First-principles data

Al2Ga4PSb5 (space group P3m1), Ge_{Ga} (site 4 of 4), 1 in every 12 substituted by HSE (remark: doubtful) -> total magnetic moment per cell 0.499 μB, largest atomic spin magnetic moment 0.044 μB
AlCoBe4 (space group F-43m), Pd_{Co}, 1 in every 8 substituted by r2SCAN+rVV10 -> total magnetic moment per cell 1 μB, largest atomic spin magnetic moment 0.165 μB
Li4HF3 (space group Pm-3m), neutral v_{H}, 32 atoms per supercell by PBEsol+D3(BJ) -> total magnetic moment per cell 1 μB, largest atomic spin magnetic moment 0.116 μB
Sr3MnN3 (space group P63/m), P substituting for N, 1 in 12 by HSEsol -> total magnetic moment per cell 8 μB, largest atomic spin magnetic moment 1.944 μB
SnInI3 (space group Cmcm), Se_{I} (site 2 of 2), 1 in every 18 substituted by r²SCAN -> total magnetic moment per cell 0.999 μB, largest atomic spin magnetic moment 0.276 μB
Ca2Al2O5 (dicalcium aluminate) (space group Fmmm), Pb_{Al} (4-fold site), 1 in every 8 substituted by r²SCAN -> total magnetic moment per cell 1 μB, largest atomic spin magnetic moment 0.230 μB
chalcopyrite copper gallium disulfide, Ti_{Ga}, 25% Ti substitution by PBEsol+U+SOC -> total magnetic moment per cell 1 μB, largest atomic spin magnetic moment 0.804 μB, magnitude of the largest atomic orbital magnetic moment 0.027 μB
CaSnO3 (space group R-3), Cu substituting for Sn, 1 in 6 by PBEsol+SOC -> total magnetic moment per cell 1 μB, largest atomic spin magnetic moment 0.377 μB, magnitude of the largest atomic orbital magnetic moment 0.029 μB
AlGaIn4N6 (space group R3), Pb_{In} (site 2 of 2), 1 in every 8 substituted by r2SCAN+rVV10 -> total magnetic moment per cell 0.906 μB, largest atomic spin magnetic moment 0.197 μB
cubic strontium titanium oxide (space group Pm-3m), Ir_{Ti}, 1 in every 8 substituted by MS0 -> total magnetic moment per cell 1 μB, largest atomic spin magnetic moment 0.628 μB
Ag2Rb2GeS4 (space group C2/c), As_{S} (site 2 of 2), 1 in every 16 substituted by GGA-PBEsol -> total magnetic moment per cell 1 μB, largest atomic spin magnetic moment 0.261 μB
Al2Ge2O7 (space group P21/m), neutral v_{Ge} (site 1 of 2), 44 atoms per supercell by r²SCAN (remark: doubtful) -> total magnetic moment per cell 0.000 μB
SrAl2O4 (strontium aluminate) (space group Ama2), N_{O} (site 1 of 3), 12.5% N substitution by AM05 -> total magnetic moment per cell 1 μB, largest atomic spin magnetic moment 0.673 μB
hexagonal delafossite CuYO2, Cd_{Y}, 1 in every 8 substituted by GGA-PBEsol -> total magnetic moment per cell 1 μB, largest atomic spin magnetic moment 0.086 μB
Ru3Ba4O10 (space group Cmce), Fe_{Ru} (site 1 of 2), 1 in every 6 substituted by GGA-PBEsol (remark: doubtful: the cells may be in different spin or electronic states, so their differences needn't come from the stated change) -> total magnetic moment per cell 1.996 μB
rock-salt CdS (space group Fm-3m), Ti substituting for Cd, 1 in 27 by vdW-DF-C09 (remark: doubtful: the moment doesn't fit the electron count, so bands are partly filled on this k-mesh) -> total magnetic moment per cell 1 μB, largest atomic spin magnetic moment 0.933 μB
Bi2Ba5O2 (space group C2/m), Se_{Bi}, 1 in every 8 substituted by r²SCAN -> total magnetic moment per cell 1 μB, largest atomic spin magnetic moment 0.035 μB
ordered In0.25Al0.75N (space group Pm), neutral v_{N} (site 4 of 8), 32 atoms per supercell by r²SCAN -> total magnetic moment per cell 1 μB, largest atomic spin magnetic moment 0.058 μB
H4CoO2Br2 (space group C2/m), Se_{Br}, 1 in every 6 substituted by LDA+U -> total magnetic moment per cell 8 μB, largest atomic spin magnetic moment 2.558 μB
ZnAg2Cl4 (space group I-4), Se_{Cl}, 12.5% Se substitution by r²SCAN -> total magnetic moment per cell 1 μB
In6PAs5 (space group R3), neutral As_{In} (site 4 of 4), 48 atoms per supercell by GGA-PBEsol (remark: doubtful) -> total magnetic moment per cell 0.244 μB, largest atomic spin magnetic moment 0.025 μB
Cu2MgSiS2Se2 (space group C2), N_{S}, 1 in every 8 substituted by AM05 (remark: doubtful) -> total magnetic moment per cell 0.003 μB, largest atomic spin magnetic moment 0.000 μB
InGa6AlN8 (space group F-43m), neutral N vacancy (next to 1 Al and 3 Ga), 32-atom cell by RS-DDH (remark: doubtful) -> total magnetic moment per cell 0.500 μB, largest atomic spin magnetic moment 0.049 μB
Cu2RuTi3 (space group P4/mmm), neutral v_{Ru}, 24 atoms per supercell by r²SCAN (remark: doubtful) -> total magnetic moment per cell 7.299 μB
zircon-type lanthanum vanadate, Fe_{V}, 1 in every 6 substituted by r2SCAN+rVV10 -> total magnetic moment per cell 3 μB, largest atomic spin magnetic moment 2.172 μB
GaV2Ti2S8 (space group Imm2), Zr_{Ti}, 1 in every 4 substituted by HSE (remark: doubtful: the cells may be in different spin or electronic states, so their differences needn't come from the stated change) -> total magnetic moment per cell 10 μB, largest atomic spin magnetic moment 2.078 μB
Ga2Te5 (space group I4/m), Nb substituting for Te (3-fold site), 1 in 20 by r²SCAN -> total magnetic moment per cell 1 μB, largest atomic spin magnetic moment 0.669 μB
Ag2ZnSnS4 (silver zinc tin sulfide) (space group I-42m), Cr_{Ag}, 10% Cr substitution by HSE -> total magnetic moment per cell 5 μB, largest atomic spin magnetic moment 4.029 μB
PbCO2Cl (space group C2/m), P substituting for C, 1 in 8 by HSE -> total magnetic moment per cell 1 μB
TiHf2SiO8 (space group I-4m2), In_{Si}, 1 in every 4 substituted by r2SCAN+D3(BJ)-ATM -> total magnetic moment per cell 1 μB, largest atomic spin magnetic moment 0.108 μB
scheelite-type barium tungstate (space group I41/a), Ni_{W}, 1 in every 8 substituted by r2SCAN+rVV10 -> total magnetic moment per cell 4 μB, largest atomic spin magnetic moment 1.542 μB
Ta2O5 (tantalum(V) oxide) (space group Cmcm), neutral v_{Ta}, 42 atoms per supercell by SCAN+rVV10 -> total magnetic moment per cell 3 μB, largest atomic spin magnetic moment 0.492 μB